- HfTaO$_3$N (P2$_1$/c): r2SCAN meta-GGA formation energy -2.99 eV/atom
- CrICl (Pmmn): r²SCAN+rVV10 magnetic moment per atom 0.00 μ_B/atom